Relaxed structures from a DFT study of Rh on Hf's site at the I2 stacking fault on (0001) in Hf (P63/mmc)

They can include metastable forms and reference structures, such as a clean host or a free molecule. Learned potentials proposed many of the starting structures, and made any amorphous part.

A guest at one site (Hf119Rh), relaxed in r2SCAN:
120
Lattice="9.5955 -5.54 0 0 11.08 0 -1.5993 -0.9233 25.3368" pbc="T T T"
Hf 3.198 0.032 -0.001
Hf 1.626 2.754 -0.001
Hf 4.77 2.754 -0.002
Hf 6.398 -3.693 2.464
Hf 1.558 -0.883 2.472
Hf 4.841 -0.884 2.472
Hf 8.03 -0.941 2.463
Hf 0.014 1.791 2.472
Hf 6.383 1.79 2.472
Hf 1.655 4.635 2.472
Hf 4.742 4.632 2.472
Hf 7.965 4.598 2.462
Hf 0.001 7.387 2.464
Hf 3.2 7.424 2.463
Rh 3.202 1.849 2.882
Hf 3.198 0.044 4.939
Hf 1.637 2.748 4.939
Hf 4.759 2.748 4.942
Hf 4.8 -2.758 4.973
Hf 8.004 -2.779 4.972
Hf -0.036 -0.021 4.993
Hf 6.431 -0.021 4.993
Hf 7.986 2.76 4.973
Hf 0.011 5.536 4.973
Hf 6.383 5.536 4.973
Hf 3.197 5.58 4.993
Hf 1.595 8.321 4.972
Hf 6.398 -3.693 7.504
Hf 1.606 -0.921 7.511
Hf 4.792 -0.92 7.512
Hf 8 -0.924 7.517
Hf 3.198 1.846 7.475
Hf 0.005 1.851 7.511
Hf 6.394 1.851 7.512
Hf 1.599 4.611 7.512
Hf 4.8 4.612 7.512
Hf 7.993 4.615 7.516
Hf 0.001 7.387 7.504
Hf 3.199 7.39 7.517
Hf 4.797 -2.768 10.058
Hf 7.998 -2.771 10.058
Hf 0 0 10.06
Hf 3.197 -0.004 10.062
Hf 6.398 -0.001 10.06
Hf 1.595 2.771 10.062
Hf 4.801 2.772 10.063
Hf 7.993 2.769 10.058
Hf 0.001 5.538 10.058
Hf 3.198 5.541 10.06
Hf 6.394 5.538 10.058
Hf 1.599 8.311 10.058
Hf 7.997 -4.616 12.631
Hf 3.198 -1.845 12.63
Hf 6.396 -1.846 12.631
Hf 1.6 0.924 12.628
Hf 4.798 0.923 12.629
Hf 7.996 0.924 12.633
Hf 0.001 3.692 12.63
Hf 3.199 3.694 12.629
Hf 6.396 3.692 12.629
Hf 1.599 6.463 12.631
Hf 4.798 6.463 12.633
Hf 0.001 9.234 12.631
Hf 6.396 -3.695 15.181
Hf 1.598 -0.925 15.181
Hf 4.796 -0.924 15.179
Hf 7.995 -0.924 15.18
Hf -0.002 1.846 15.181
Hf 3.199 1.847 15.179
Hf 6.396 1.845 15.18
Hf 1.598 4.616 15.179
Hf 4.796 4.617 15.18
Hf 7.996 4.616 15.179
Hf -0.002 7.387 15.181
Hf 3.198 7.386 15.18
Hf 7.998 -4.616 17.723
Hf 3.198 -1.846 17.722
Hf 6.397 -1.846 17.719
Hf 1.601 0.924 17.724
Hf 4.798 0.925 17.722
Hf 7.997 0.923 17.724
Hf 0.001 3.693 17.722
Hf 3.2 3.693 17.722
Hf 6.399 3.695 17.718
Hf 1.6 6.463 17.719
Hf 4.798 6.464 17.724
Hf 0.001 9.235 17.723
Hf 6.399 -3.693 20.245
Hf 1.599 -0.914 20.247
Hf 4.798 -0.925 20.241
Hf 7.996 -0.926 20.245
Hf 0.008 1.841 20.247
Hf 3.189 1.841 20.247
Hf 6.394 1.847 20.245
Hf 1.598 4.618 20.241
Hf 4.796 4.614 20.245
Hf 7.994 4.615 20.242
Hf 0.001 7.388 20.245
Hf 3.196 7.388 20.245
Hf 8.012 -4.606 22.777
Hf 3.183 -1.838 22.777
Hf 6.396 -1.845 22.769
Hf 4.784 0.934 22.776
Hf 7.998 0.924 22.778
Hf 0 3.676 22.777
Hf 3.201 3.676 22.776
Hf 6.4 3.695 22.769
Hf 1.6 6.462 22.769
Hf 4.799 6.464 22.778
Hf 0.018 9.242 22.777
Hf 1.6 0.924 22.856
Hf 3.205 -3.67 25.288
Hf 6.414 -3.711 25.289
Hf 4.816 -0.934 25.271
Hf 6.379 1.829 25.289
Hf -1.576 4.61 25.288
Hf 1.599 4.638 25.271
Hf 4.773 4.61 25.289
Hf 7.977 4.605 25.272
Hf -0.007 7.41 25.289

A guest at one site (Hf119Rh), relaxed in r2SCAN:
120
Lattice="9.5955 -5.54 0 0 11.08 0 -1.5993 -0.9233 25.3368" pbc="T T T"
Rh 0.006 0.003 0.347
Hf 1.558 -0.898 2.425
Hf 0.001 1.799 2.425
Hf 8.041 4.643 2.421
Hf 6.363 -3.673 2.474
Hf 4.788 -0.914 2.453
Hf 7.995 -0.936 2.453
Hf 3.235 1.868 2.474
Hf 6.411 1.852 2.452
Hf 1.602 4.604 2.453
Hf 4.809 4.626 2.452
Hf 0.001 7.347 2.474
Hf 3.187 7.392 2.453
Hf -0.001 -0.001 4.94
Hf 4.794 -2.77 4.983
Hf 8.002 -2.774 4.975
Hf 3.192 -0.004 4.974
Hf 6.396 -0.001 4.965
Hf 1.592 2.766 4.974
Hf 4.799 2.771 4.983
Hf 7.995 2.777 4.974
Hf -0.002 5.536 4.983
Hf 3.197 5.539 4.965
Hf 6.402 5.535 4.974
Hf 1.599 8.316 4.975
Hf 6.4 -3.694 7.518
Hf 1.603 -0.924 7.521
Hf 4.797 -0.918 7.513
Hf 7.995 -0.926 7.514
Hf 3.198 1.846 7.518
Hf 6.403 1.847 7.513
Hf 0.001 1.851 7.521
Hf 1.603 4.614 7.513
Hf 4.801 4.622 7.513
Hf 7.995 4.616 7.521
Hf 0.001 7.39 7.518
Hf 3.196 7.386 7.514
Hf 4.797 -2.769 10.065
Hf 7.996 -2.77 10.068
Hf -0.001 -0.001 10.05
Hf 3.198 0 10.068
Hf 6.396 -0.001 10.063
Hf 1.599 2.77 10.068
Hf 4.797 2.77 10.064
Hf 7.996 2.77 10.067
Hf 0 5.539 10.065
Hf 3.197 5.54 10.063
Hf 6.397 5.54 10.067
Hf 1.599 8.31 10.068
Hf 7.997 -4.617 12.638
Hf 3.2 -1.847 12.638
Hf 6.396 -1.846 12.636
Hf 1.599 0.923 12.636
Hf 4.799 0.924 12.636
Hf 7.997 0.923 12.634
Hf 0.001 3.695 12.638
Hf 3.199 3.694 12.636
Hf 6.397 3.693 12.638
Hf 1.6 6.462 12.636
Hf 4.797 6.464 12.634
Hf 0 9.234 12.638
Hf 6.397 -3.696 15.186
Hf 1.596 -0.924 15.187
Hf 4.797 -0.923 15.19
Hf 7.995 -0.922 15.183
Hf -0.002 1.844 15.187
Hf 3.196 1.845 15.183
Hf 6.396 1.847 15.186
Hf 1.599 4.616 15.19
Hf 4.798 4.616 15.186
Hf 7.995 4.616 15.188
Hf -0.002 7.388 15.186
Hf 3.199 7.385 15.183
Hf 7.996 -4.627 17.731
Hf 3.197 -1.847 17.727
Hf 6.399 -1.849 17.726
Hf 1.602 0.925 17.723
Hf 4.799 0.926 17.727
Hf 7.997 0.922 17.722
Hf -0.001 3.692 17.727
Hf 3.201 3.693 17.727
Hf 6.407 3.699 17.731
Hf 1.599 6.466 17.726
Hf 4.797 6.464 17.722
Hf -0.009 9.239 17.731
Hf 6.412 -3.702 20.248
Hf 1.584 -0.933 20.248
Hf 7.995 -0.922 20.241
Hf -0.016 1.838 20.248
Hf 3.196 1.845 20.242
Hf 6.395 1.864 20.248
Hf 4.812 4.606 20.248
Hf 0 7.404 20.248
Hf 3.199 7.385 20.241
Hf 4.797 -0.924 20.251
Hf 1.599 4.617 20.251
Hf 7.995 4.616 20.33
Hf 7.996 -4.649 22.815
Hf 6.391 -1.871 22.77
Hf 3.182 -1.829 22.77
Hf 1.619 0.935 22.752
Hf 4.823 0.93 22.77
Hf 7.997 0.901 22.752
Hf 0.007 3.67 22.77
Hf 3.217 3.712 22.77
Hf 6.427 3.71 22.818
Hf 1.575 6.47 22.77
Hf 4.779 6.475 22.752
Hf -0.028 9.249 22.815
Hf 6.356 -3.736 25.281
Hf 7.995 -0.96 25.272
Hf 1.582 -0.868 25.28
Hf 4.797 -0.924 25.273
Hf 0.039 1.804 25.28
Hf 6.453 1.832 25.281
Hf 3.228 1.864 25.272
Hf 1.598 4.616 25.273
Hf 4.813 4.672 25.281
Hf -0.058 7.373 25.281
Hf 3.166 7.404 25.272

A guest at one site (Hf119Rh), relaxed in r2SCAN:
120
Lattice="9.5955 -5.54 0 0 11.08 0 -1.5993 -0.9233 25.3368" pbc="T T T"
Hf 6.398 -3.692 2.494
Hf 1.604 -0.926 2.484
Hf 4.785 -0.909 2.494
Hf 7.987 -0.916 2.482
Hf 0.016 1.862 2.506
Hf 6.38 1.853 2.494
Hf 1.596 4.597 2.506
Hf 4.804 4.616 2.484
Hf 7.991 4.621 2.48
Hf 0 7.388 2.494
Hf 3.193 7.391 2.48
Hf 3.175 1.861 2.558
Hf 4.794 -2.753 4.999
Hf 8 -2.769 5.007
Hf -0.021 -0.019 4.984
Hf 3.171 0.029 5.027
Hf 6.406 -0.006 4.995
Hf 4.757 2.778 5.029
Hf 7.979 2.764 5
Hf 0 5.536 5.006
Hf 6.38 5.533 5.009
Hf 3.205 5.567 4.984
Hf 1.596 8.326 5.009
Hf 1.655 2.736 5.115
Hf 6.376 -3.701 7.53
Hf 1.558 -0.857 7.532
Hf 4.831 -0.911 7.525
Hf 8.017 -0.934 7.53
Hf -0.027 1.794 7.515
Hf 6.403 1.812 7.525
Hf 4.719 4.62 7.533
Hf 7.963 4.604 7.537
Hf 1.631 4.669 7.514
Hf -0.004 7.41 7.53
Hf 3.194 7.423 7.538
Rh 3.751 1.526 7.631
Hf 1.665 2.732 9.919
Hf 3.196 -0.02 10.041
Hf 4.814 2.783 10.041
Hf 8.013 -2.788 10.054
Hf 4.801 -2.748 10.076
Hf -0.032 -0.013 10.08
Hf 6.42 -0.014 10.075
Hf 7.976 2.755 10.075
Hf 0.023 5.534 10.055
Hf 6.379 5.535 10.068
Hf 3.192 5.573 10.081
Hf 1.593 8.326 10.068
Hf 7.986 -4.614 12.642
Hf 6.409 -1.851 12.635
Hf 3.199 -1.833 12.616
Hf 1.611 0.933 12.582
Hf 4.795 0.926 12.587
Hf 8.006 0.917 12.636
Hf 0.031 3.675 12.567
Hf 3.196 3.679 12.583
Hf 6.386 3.686 12.617
Hf 1.592 6.471 12.643
Hf 4.802 6.462 12.644
Hf 0.004 9.232 12.643
Hf 6.393 -3.695 15.186
Hf 1.599 -0.916 15.168
Hf 4.804 -0.921 15.17
Hf 8.015 -0.935 15.165
Hf 3.203 1.844 15.153
Hf 6.397 1.839 15.171
Hf 0.007 1.851 15.161
Hf 1.599 4.607 15.161
Hf 4.791 4.612 15.169
Hf 7.993 4.613 15.18
Hf -0.002 7.39 15.186
Hf 3.2 7.391 15.181
Hf 8.002 -4.614 17.714
Hf 3.201 -1.845 17.709
Hf 6.399 -1.843 17.71
Hf 1.6 0.926 17.705
Hf 4.798 0.925 17.707
Hf 7.996 0.922 17.713
Hf 0.003 3.692 17.706
Hf 3.199 3.693 17.706
Hf 6.398 3.693 17.709
Hf 1.601 6.46 17.713
Hf 4.799 6.461 17.717
Hf 0.003 9.234 17.716
Hf 6.397 -3.692 20.238
Hf 1.599 -0.92 20.233
Hf 4.798 -0.923 20.235
Hf 7.996 -0.924 20.236
Hf 0 1.846 20.238
Hf 3.196 1.846 20.232
Hf 6.396 1.847 20.236
Hf 1.599 4.617 20.234
Hf 4.795 4.615 20.236
Hf 7.994 4.618 20.236
Hf -0.001 7.386 20.239
Hf 3.196 7.388 20.238
Hf 7.996 -4.615 22.773
Hf 3.196 -1.844 22.77
Hf 6.398 -1.846 22.768
Hf 1.599 0.925 22.777
Hf 4.795 0.928 22.77
Hf 7.993 0.922 22.772
Hf -0.001 3.695 22.771
Hf 3.197 3.692 22.769
Hf 6.4 3.694 22.77
Hf 1.601 6.463 22.771
Hf 4.798 6.468 22.772
Hf 0.001 9.237 22.769
Hf 7.995 -6.458 25.295
Hf 3.197 -3.688 25.298
Hf 6.398 -3.695 25.298
Hf 1.598 -0.918 25.293
Hf 4.794 -0.921 25.288
Hf 0.001 1.846 25.307
Hf 3.193 1.844 25.294
Hf 6.391 1.845 25.298
Hf -1.597 4.616 25.298
Hf 1.594 4.615 25.294
Hf 4.793 4.619 25.289
Hf -0.006 7.389 25.289

A guest at one site (Hf119Rh), relaxed in r2SCAN:
120
Lattice="9.5955 -5.54 0 0 11.08 0 -1.5993 -0.9233 25.3368" pbc="T T T"
Hf 3.196 0.07 0.047
Hf 6.416 -3.698 2.474
Hf 1.561 -0.891 2.474
Hf 4.836 -0.892 2.473
Hf 8.012 -0.933 2.472
Hf 0.041 1.795 2.474
Hf 6.356 1.794 2.474
Rh 3.197 2.537 2.481
Hf 7.98 4.607 2.472
Hf 1.619 4.659 2.473
Hf 4.777 4.658 2.472
Hf -0.019 7.382 2.473
Hf 3.199 7.406 2.471
Hf 3.198 0.074 4.885
Hf 4.792 -2.758 4.972
Hf 8.01 -2.777 4.98
Hf -0.025 -0.005 5
Hf 6.418 -0.006 5.001
Hf 1.61 2.737 4.968
Hf 4.784 2.737 4.967
Hf 7.979 2.763 4.98
Hf 0.012 5.532 4.988
Hf 3.197 5.549 4.991
Hf 6.381 5.532 4.987
Hf 1.602 8.321 4.972
Hf 3.198 1.822 7.443
Hf 6.396 -3.688 7.508
Hf 1.619 -0.912 7.496
Hf 4.777 -0.913 7.498
Hf 7.997 -0.925 7.522
Hf -0.003 1.854 7.52
Hf 6.4 1.854 7.52
Hf 1.603 4.605 7.511
Hf 4.794 4.606 7.511
Hf 7.995 4.615 7.521
Hf 0 7.392 7.508
Hf 3.198 7.376 7.514
Hf 3.197 0.001 10.048
Hf 4.798 -2.767 10.056
Hf 7.992 -2.77 10.065
Hf -0.001 -0.004 10.06
Hf 6.396 -0.004 10.061
Hf 1.597 2.772 10.069
Hf 4.797 2.772 10.068
Hf 7.997 2.771 10.066
Hf -0.001 5.542 10.057
Hf 3.197 5.544 10.067
Hf 6.394 5.542 10.057
Hf 1.597 8.313 10.055
Hf 7.998 -4.617 12.632
Hf 3.197 -1.843 12.629
Hf 6.395 -1.845 12.632
Hf 1.6 0.924 12.627
Hf 4.797 0.925 12.628
Hf 7.994 0.923 12.633
Hf 0.003 3.694 12.631
Hf 3.198 3.696 12.631
Hf 6.393 3.695 12.63
Hf 1.598 6.465 12.629
Hf 4.799 6.465 12.631
Hf 0.002 9.235 12.632
Hf 6.396 -3.694 15.182
Hf 1.598 -0.924 15.182
Hf 4.795 -0.924 15.178
Hf 7.994 -0.924 15.183
Hf 0 1.846 15.179
Hf 3.197 1.847 15.177
Hf 6.395 1.846 15.181
Hf 1.597 4.619 15.181
Hf 4.797 4.618 15.182
Hf 7.995 4.616 15.181
Hf -0.002 7.387 15.182
Hf 3.197 7.387 15.18
Hf 7.998 -4.617 17.722
Hf 3.199 -1.847 17.724
Hf 6.396 -1.843 17.721
Hf 1.6 0.924 17.73
Hf 4.797 0.924 17.721
Hf 8 0.924 17.724
Hf -0.001 3.692 17.722
Hf 3.2 3.693 17.722
Hf 6.398 3.697 17.721
Hf 1.6 6.466 17.721
Hf 4.794 6.464 17.724
Hf 0 9.233 17.724
Hf 6.395 -3.695 20.24
Hf 4.793 -0.926 20.243
Hf 7.998 -0.924 20.249
Hf 0.003 1.846 20.241
Hf 3.193 1.846 20.241
Hf 6.397 1.845 20.24
Hf 1.598 4.616 20.239
Hf 4.794 4.617 20.249
Hf 7.998 4.614 20.245
Hf -0.001 7.39 20.25
Hf 1.598 -0.92 20.254
Hf 3.197 7.39 20.25
Hf 7.996 -4.609 22.768
Hf 3.179 -1.836 22.792
Hf 6.397 -1.848 22.768
Hf 1.599 0.9 22.842
Hf 4.8 0.931 22.768
Hf 7.999 0.928 22.783
Hf 0.004 3.679 22.778
Hf 3.196 3.679 22.779
Hf 6.397 3.693 22.768
Hf 1.6 6.455 22.776
Hf 4.796 6.468 22.783
Hf 0.019 9.244 22.792
Hf 3.196 -3.678 25.302
Hf 6.414 -3.703 25.293
Hf 4.819 -0.925 25.271
Hf 0.01 1.81 25.309
Hf 3.186 1.808 25.309
Hf 6.378 1.837 25.294
Hf -1.584 4.609 25.288
Hf 1.598 4.624 25.283
Hf 4.779 4.609 25.288
Hf 7.973 4.614 25.271
Hf 0.001 7.402 25.302

A guest at one site (Hf119Rh), relaxed in r2SCAN:
120
Lattice="9.5955 -5.54 0 0 11.08 0 -1.5993 -0.9233 25.3368" pbc="T T T"
Hf 1.536 -0.885 2.37
Hf 0.026 1.821 2.448
Hf 8.033 4.608 2.448
Hf 6.392 -3.688 2.471
Hf 4.784 -0.918 2.453
Hf 7.995 -0.94 2.468
Hf 3.212 1.866 2.483
Hf 6.413 1.858 2.463
Hf 1.598 4.599 2.463
Hf 4.812 4.627 2.468
Hf -0.009 7.367 2.483
Hf 3.188 7.397 2.453
Hf 0.019 -0.011 4.912
Hf 4.804 -2.775 4.978
Hf 8.006 -2.78 4.976
Hf 3.18 -0.012 4.961
Hf 6.391 -0.001 4.973
Hf 1.594 2.774 4.986
Hf 4.798 2.769 4.987
Hf 7.988 2.771 4.986
Hf 0 5.538 4.988
Hf 3.195 5.544 4.972
Hf 6.409 5.536 4.976
Hf 1.6 8.331 4.962
Hf 6.398 -3.692 7.522
Hf 1.598 -0.921 7.506
Hf 4.795 -0.921 7.513
Hf 7.995 -0.925 7.515
Hf -0.002 1.847 7.522
Hf 3.2 1.844 7.518
Hf 6.398 1.846 7.522
Hf 1.602 4.618 7.521
Hf 4.799 4.619 7.515
Hf 7.996 4.62 7.522
Hf 0.004 7.389 7.518
Hf 3.196 7.389 7.513
Hf 4.798 -2.77 10.067
Hf 7.997 -2.771 10.067
Hf 0 -0.002 10.055
Hf 3.198 0 10.064
Hf 6.395 -0.003 10.065
Hf 1.599 2.769 10.066
Hf 4.795 2.769 10.068
Hf 7.997 2.77 10.067
Hf -0.002 5.541 10.068
Hf 3.199 5.542 10.065
Hf 6.396 5.539 10.065
Hf 1.598 8.31 10.064
Hf 7.998 -4.619 12.636
Hf 3.2 -1.847 12.637
Hf 6.396 -1.845 12.639
Hf 1.6 0.924 12.636
Hf 4.798 0.923 12.637
Hf 7.996 0.923 12.637
Hf 0.001 3.695 12.64
Hf 3.198 3.695 12.638
Hf 6.397 3.693 12.636
Hf 1.6 6.464 12.638
Hf 4.796 6.466 12.637
Hf 0 9.234 12.639
Hf 6.399 -3.696 15.187
Hf 1.599 -0.923 15.188
Hf 4.795 -0.927 15.189
Hf 7.993 -0.921 15.187
Hf -0.002 1.844 15.187
Hf 3.194 1.847 15.186
Hf 6.397 1.847 15.187
Hf 1.601 4.619 15.19
Hf 4.798 4.615 15.187
Hf 7.995 4.616 15.195
Hf -0.001 7.386 15.188
Hf 3.197 7.387 15.186
Hf 7.994 -4.62 17.725
Hf 3.196 -1.845 17.733
Hf 6.396 -1.849 17.73
Hf 1.6 0.92 17.727
Hf 4.799 0.922 17.722
Hf 8 0.926 17.726
Hf 0.003 3.694 17.723
Hf 3.2 3.696 17.731
Hf 6.399 3.697 17.724
Hf 1.597 6.466 17.732
Hf 4.798 6.464 17.722
Hf -0.003 9.236 17.738
Hf 7.997 -0.925 20.24
Hf 3.199 1.846 20.241
Hf 6.39 1.849 20.24
Hf -0.006 1.851 20.24
Hf 3.206 7.382 20.249
Hf 6.407 -3.704 20.251
Hf 1.581 -0.934 20.264
Hf 4.793 -0.924 20.256
Hf 1.597 4.62 20.256
Hf 4.811 4.612 20.251
Hf 8.016 4.605 20.315
Hf 0 7.407 20.263
Hf 8.023 -4.647 22.788
Hf 6.396 -1.864 22.769
Hf 3.186 -1.841 22.784
Hf 1.614 0.943 22.753
Hf 4.815 0.935 22.775
Hf 7.988 0.903 22.752
Hf -0.001 3.675 22.775
Hf 3.214 3.704 22.769
Hf 6.436 3.686 22.789
Hf 1.589 6.474 22.783
Hf 4.792 6.468 22.765
Hf -0.064 9.27 22.866
Hf 6.351 -3.689 25.283
Hf 1.587 -0.876 25.281
Hf 4.811 -0.908 25.283
Hf 7.997 -0.941 25.282
Hf 0.022 1.785 25.283
Hf 3.214 1.854 25.282
Hf 6.463 1.859 25.283
Hf 1.592 4.597 25.283
Hf 4.772 4.654 25.284
Rh 7.393 4.966 25.284
Hf -0.047 7.371 25.282
Hf 3.182 7.395 25.282

A guest at one site (Hf119Rh), relaxed in r2SCAN:
120
Lattice="9.5955 -5.54 0 0 11.08 0 -1.5993 -0.9233 25.3368" pbc="T T T"
Hf 1.595 -0.885 2.45
Hf 0.006 1.777 2.372
Hf 8.013 4.656 2.449
Hf 6.381 -3.688 2.485
Hf 4.787 -0.913 2.464
Hf 8.005 -0.934 2.455
Hf 3.227 1.852 2.485
Hf 6.418 1.857 2.47
Hf 1.602 4.605 2.455
Hf 4.821 4.628 2.464
Hf 0.006 7.383 2.473
Hf 3.189 7.397 2.47
Hf 0.005 0.026 4.914
Hf 4.801 -2.766 4.989
Hf 8.019 -2.777 4.964
Hf 3.205 -0.004 4.988
Hf 6.403 -0.002 4.974
Hf 1.585 2.763 4.963
Hf 4.802 2.774 4.989
Hf 8.003 2.786 4.977
Hf 3.2 5.538 4.974
Hf 6.399 5.536 4.988
Hf 0.004 5.551 4.98
Hf 1.6 8.326 4.978
Hf 6.406 -3.688 7.52
Hf 1.603 -0.922 7.524
Hf 4.805 -0.919 7.523
Hf 8.002 -0.924 7.514
Hf 0.006 1.848 7.508
Hf 6.405 1.849 7.516
Hf 3.201 1.852 7.519
Hf 1.605 4.616 7.514
Hf 4.803 4.621 7.523
Hf 8.004 4.618 7.524
Hf 0.006 7.39 7.524
Hf 3.202 7.39 7.517
Hf 4.802 -2.768 10.07
Hf 8.001 -2.768 10.065
Hf 0.004 0.004 10.057
Hf 3.202 0.003 10.068
Hf 6.404 0.003 10.067
Hf 1.604 2.773 10.066
Hf 4.801 2.771 10.069
Hf 8 2.773 10.067
Hf 0.005 5.543 10.069
Hf 3.201 5.543 10.067
Hf 6.402 5.544 10.069
Hf 1.604 8.314 10.068
Hf 8.001 -4.614 12.641
Hf 3.206 -1.843 12.641
Hf 6.403 -1.843 12.639
Hf 1.605 0.927 12.637
Hf 4.804 0.925 12.64
Hf 8.002 0.924 12.638
Hf 0.005 3.698 12.639
Hf 3.203 3.697 12.639
Hf 6.402 3.697 12.638
Hf 1.605 6.465 12.64
Hf 4.803 6.467 12.638
Hf 0.004 9.239 12.638
Hf 6.401 -3.691 15.19
Hf 1.601 -0.92 15.189
Hf 4.806 -0.92 15.191
Hf 8.001 -0.922 15.188
Hf 0.005 1.85 15.19
Hf 3.202 1.845 15.188
Hf 6.401 1.851 15.189
Hf 1.6 4.619 15.191
Hf 4.803 4.619 15.188
Hf 8 4.619 15.196
Hf 0.004 7.392 15.188
Hf 3.204 7.385 15.189
Hf 8.002 -4.617 17.739
Hf 3.206 -1.842 17.724
Hf 6.403 -1.847 17.734
Hf 1.602 0.929 17.729
Hf 4.806 0.926 17.732
Hf 8.002 0.926 17.723
Hf 0.005 3.693 17.735
Hf 3.203 3.698 17.724
Hf 6.407 3.696 17.726
Hf 1.602 6.466 17.732
Hf 4.807 6.468 17.728
Hf 0.001 9.236 17.726
Hf 1.605 -0.928 20.242
Hf 3.203 1.851 20.242
Hf 4.801 4.612 20.242
Hf 3.203 7.391 20.242
Hf 6.42 -3.701 20.265
Hf 4.805 -0.925 20.257
Hf 8.001 -0.912 20.25
Hf -0.014 1.839 20.266
Hf 6.405 1.863 20.252
Hf 1.602 4.615 20.257
Hf 8.001 4.642 20.317
Hf 0 7.404 20.252
Hf 6.406 -1.859 22.785
Hf 3.187 -1.835 22.777
Hf 1.628 0.929 22.755
Hf 4.82 0.934 22.771
Hf 8.002 0.919 22.767
Hf 0.003 3.682 22.786
Hf 3.222 3.705 22.777
Hf 6.415 3.734 22.79
Hf 1.589 6.474 22.77
Hf 4.781 6.469 22.754
Hf -0.007 9.274 22.79
Hf 8.001 -4.687 22.868
Hf 3.189 -3.682 25.284
Hf 6.365 -3.724 25.284
Hf 1.561 -0.871 25.285
Hf 4.782 -0.917 25.284
Hf 0.041 1.816 25.283
Hf 6.421 1.809 25.285
Hf 3.217 1.859 25.284
Hf -1.595 4.6 25.284
Hf 1.624 4.623 25.284
Hf 4.846 4.67 25.284
Hf -0.014 7.347 25.285
Rh -1.593 9.463 25.287

A guest at one site (Hf119Rh), relaxed in r2SCAN:
120
Lattice="9.5955 -5.54 0 0 11.08 0 -1.5993 -0.9233 25.3368" pbc="T T T"
Hf 1.654 2.731 0.049
Hf 6.379 -3.709 2.475
Hf 1.57 -0.864 2.476
Hf 4.84 -0.93 2.475
Hf 8.009 -0.935 2.473
Rh 3.792 1.498 2.481
Hf 0.004 1.796 2.476
Hf 6.418 1.807 2.474
Hf 1.641 4.632 2.475
Hf 4.727 4.605 2.476
Hf 7.975 4.606 2.474
Hf 0.001 7.404 2.476
Hf 3.194 7.403 2.474
Hf 1.658 2.731 4.887
Hf 4.792 -2.757 4.99
Hf 8.002 -2.776 4.974
Hf -0.022 -0.021 5.002
Hf 3.17 0.024 4.97
Hf 6.399 -0.008 4.993
Hf 4.757 2.773 4.968
Hf 7.976 2.758 4.989
Hf 0.003 5.527 4.974
Hf 6.377 5.527 4.982
Hf 3.199 5.559 5.003
Hf 1.595 8.324 4.982
Hf 3.172 1.856 7.445
Hf 6.397 -3.697 7.51
Hf 1.6 -0.931 7.522
Hf 4.784 -0.916 7.513
Hf 7.982 -0.92 7.516
Hf 6.381 1.847 7.513
Hf 0.014 1.857 7.498
Hf 1.593 4.592 7.5
Hf 4.801 4.614 7.522
Hf 7.989 4.615 7.523
Hf -0.001 7.382 7.51
Hf 3.192 7.386 7.524
Hf 1.595 2.766 10.05
Hf 4.794 -2.773 10.059
Hf 7.993 -2.775 10.057
Hf -0.009 0 10.062
Hf 3.194 -0.005 10.07
Hf 6.395 -0.005 10.069
Hf 4.795 2.767 10.069
Hf 7.992 2.765 10.059
Hf -0.003 5.537 10.058
Hf 3.189 5.539 10.063
Hf 6.393 5.539 10.068
Hf 1.593 8.304 10.067
Hf 7.994 -4.618 12.634
Hf 6.393 -1.851 12.63
Hf 3.196 -1.846 12.633
Hf 1.596 0.922 12.629
Hf 4.795 0.92 12.633
Hf 7.994 0.921 12.633
Hf -0.002 3.688 12.631
Hf 3.195 3.69 12.629
Hf 6.391 3.687 12.632
Hf 1.595 6.459 12.634
Hf 4.792 6.459 12.635
Hf -0.004 9.233 12.634
Hf 6.392 -3.697 15.184
Hf 1.594 -0.925 15.18
Hf 4.794 -0.928 15.183
Hf 7.991 -0.927 15.182
Hf -0.006 1.844 15.184
Hf 3.193 1.843 15.179
Hf 6.393 1.843 15.184
Hf 1.592 4.613 15.18
Hf 4.792 4.613 15.183
Hf 7.99 4.614 15.183
Hf -0.006 7.384 15.184
Hf 3.192 7.383 15.184
Hf 7.991 -4.619 17.726
Hf 3.192 -1.849 17.724
Hf 6.395 -1.85 17.723
Hf 1.596 0.922 17.731
Hf 4.793 0.923 17.724
Hf 7.991 0.918 17.726
Hf -0.005 3.692 17.726
Hf 3.194 3.69 17.723
Hf 6.396 3.69 17.723
Hf 1.597 6.459 17.723
Hf 4.795 6.464 17.726
Hf -0.004 9.233 17.724
Hf 1.596 -0.923 20.243
Hf 4.792 -0.926 20.241
Hf 3.191 1.84 20.243
Hf 1.59 4.612 20.245
Hf 4.792 4.616 20.242
Hf 7.99 4.617 20.247
Hf -0.007 7.383 20.242
Hf 6.395 -3.698 20.252
Hf 7.994 -0.928 20.252
Hf -0.003 1.842 20.256
Hf 6.39 1.842 20.251
Hf 3.194 7.386 20.251
Hf 8.01 -4.607 22.794
Hf 3.183 -1.838 22.78
Hf 6.385 -1.844 22.778
Hf 1.574 0.933 22.844
Hf 4.78 0.926 22.781
Hf 7.995 0.918 22.786
Hf -0.005 3.67 22.794
Hf 3.202 3.689 22.77
Hf 6.392 3.692 22.77
Hf 1.594 6.462 22.77
Hf 4.798 6.462 22.785
Hf 0.002 9.227 22.77
Hf 3.195 -3.677 25.29
Hf 6.406 -3.702 25.304
Hf 1.567 -0.898 25.311
Hf 4.798 -0.93 25.286
Hf 6.376 1.833 25.29
Hf 3.154 1.853 25.311
Hf -1.593 4.605 25.303
Hf 1.603 4.634 25.273
Hf 4.775 4.603 25.296
Hf 7.977 4.596 25.273
Hf -0.005 7.404 25.295
